Formula & Case & Theory & Ga-P Wiberg bond order (bond to the leaving group) & Intrinsic atomic orbital charge on the central Ga [e] & Intrinsic atomic orbital charge on the leaving P [e] \\
\hline
second intermediate for oxidative attack of aqueous H$_{2}$O$_{2}$ on the Ga-P bond of the GaP model cluster Ga(OH)$_{2}$(H$_{2}$O)-PH$_{2}$ & 3 further explicit waters, etchant at 1 mol/L, multistep oxidation; at this point: with the bond whole and a new group other than water on the metal & ωB97M-V/SMD//B3LYP-D4 & 0.44 & 1.20 & 0.24 \\